DFT results

| Compound | Symmetry | System | Theory | Result | experimental value |
|---|---|---|---|---|---|
| Sr2RhIr2 | Immm | 193Ir Mössbauer spectrum | r²SCAN | Ir isomer shift relative to Ir metal 2.28 mm/s | - |
| Sc4ZnSnO | Cmcm | - | r²SCAN | distance between the nearest scandium and oxygen atoms 2.13 Å; distance between the nearest scandium and zinc atoms 2.89 Å; distance between the nearest scandium and tin atoms 2.93 Å | - |
| thiospinel Co2MnS4 | - | - | r²SCAN | mean Co Bader volume 9.3 Å^3; mean Mn Bader volume 13.4 Å^3; mean S Bader volume 20.0 Å^3 | - |
| Ge5TeSe4 | C2/m | - | HSE06 with spin–orbit coupling | hole effective mass along the heaviest direction 0.069 m_0; density-of-states mass m_d* for holes 0.086 m_0; effective density of states at the valence band edge at room temperature 6.3e+17 per cm³ | - |
| sulphate of ammonia | Pna21 | - | r2SCAN+rVV10 | E_above_hull 0.0 meV/atom; cohesive energy (E_coh) 3.77 eV/atom; crystal density 1.83 g cm⁻³ | (NH4)2SO4 (mascagnite, Pnma): density 1.769 g/cm³ (listed as specific gravity) |
| SrSbAs | P21/m | - | r2SCAN+rVV10 | average Sr Bader charge 1.45 e; average Sb Bader charge -0.06 e; average As Bader charge -1.38 e | - |
| TaRuIrPt | Pmmm | - | r²SCAN | Fermi-level density of states g(E_F) in the presence of SOC 0.36 per eV per atom; cohesive energy including spin-orbit coupling 6.94 eV/atom | - |
| SrRuAgP | P4/nmm | - | r²SCAN | absorption cross section per unit volume of a small sphere in water from 400 to 700 nm 23 μm²/μm³; absorption cross section per unit volume of a small sphere in water from 700 to 1350 nm 7.7 μm²/μm³ | - |
| olivine lithium iron(II) arsenate | - | - | r2SCAN+U | magnetic moment per atom 0.00 μ_B/atom | - |
| KY2MnO5 | Immm | - | r2SCAN+U | largest sphere-integrated spin magnetisation 3.19 μB | - |
| Zr3Ti2Al4 | C2/m | - | r²SCAN | Curie-Weiss temperature θ_CW -47 K | - |
| MgCr2Te4 | Fd-3m | - | r2SCAN+rVV10 | μ_0M_s 0.36 T | - |
| afwillite (Ca3Si2O6(OH)2·2H2O) | - | - | r²SCAN | average Ca Bader charge 1.65 e; average H Bader charge 0.63 e; average Si Bader charge 3.30 e; average O Bader charge -1.53 e | - |
| C12H13CsO9 | P-1 | - | r2SCAN+rVV10 | m*_DOS (electrons) 8.4 m_0; electron effective density of states (Nc) at room temperature 6.2e+20 per cm³; energy of the next conduction band above the lowest one 0.02 eV; hole effective mass m_h* 16 m_0; density-of-states mass m_d* for holes 11 m_0; effective density of states at the valence band edge at room temperature 9.3e+20 per cm³ | - |
| Ba3Sc2O5S | P4/mmm | - | HSE | calculated band-gap energy 3.83 eV | - |
| Cr3V(PO4)6 | P1 | - | r2SCAN+U | elastic modulus c44 47.0 GPa; elastic modulus c55 44.0 GPa; elastic modulus c66 61.3 GPa; elastic modulus c14 0.9 GPa; elastic modulus c15 7.1 GPa; elastic modulus c16 1.7 GPa | - |
| Ba2SrMg | P4mm | - | r²SCAN | width of the hyperbolic frequency range 0.00 eV; mean imaginary part of the interband dielectric function from 800 to 2500 nm 28 | - |
| RbV3O8 | P21/m | - | r²SCAN | elastic modulus c46 1.6 GPa | - |
| YbCuBi | P63mc | - | r²SCAN | bulk modulus B 59 GPa | - |
| Nb2RuPd | P4/mmm | - | r²SCAN | plasma frequency 5.47 eV; root-mean-square Fermi velocity 5.36 ×10⁵ m/s; resistivity–mean free path product (ρλ) 9.44 ×10⁻¹⁶ Ω m²; lowest Drude plasma frequency 3.88 eV; maximum plasma frequency 6.11 eV; electrical resistivity times electron mean free path (ρ·λ) for transport along the best axis 7.48 ×10⁻¹⁶ Ω m² | - |
| ZnGaON | P1 | - | r²SCAN | O 2p PDOS per atom integrated over occupied states 5.2; occupied O 2p band centre relative to E_F -5.46 eV; N 2p PDOS per atom integrated over occupied states 4.5; occupied N 2p band centre relative to E_F -3.85 eV | - |
| Ga2TiO5 | Cmcm | - | r2SCAN with spin–orbit coupling | valence-band spin splitting Δ_v 0.00 meV; k-linear spin-splitting coefficient of the valence band 0.00 eV Å; energy separation of the spin-split conduction bands 0.00 meV; conduction band spin splitting parameter α_c 0.00 eV Å | - |
| LiHgAsCl6 | C2 | - | r2SCAN+rVV10 | density-of-states mass m_d* for holes 5.0 m_0; effective density of states at the valence band edge at room temperature 2.8e+20 per cm³; energy offset between the first and second valence bands 0.53 eV | - |
| Pt2AuB | R3m | - | r²SCAN | Fermi-level density of states g(E_F) in the presence of SOC 0.27 per eV per atom | - |